* bare Si(100) in the p(2×2) buckled-dimer reconstruction, F atom (bonded to Si of the surface; one of 2 alike) of reacted F2 (split into 2 × F (on Si)), coverage 0.85 × 10¹⁴ cm⁻²: r2SCAN+rVV10 (remark: other products may be lower) bond length F-Si (to the surface) 1.61 Å, height above the adsorbate-free surface's top heavy atom 1.2 Å
* low quartz (silica), F-Zr pair (FO–ZrSi), charge state +1, C1 symmetry: PBEsol at r2SCAN's lattice bond length F-Si (at the defect) 1.589 Å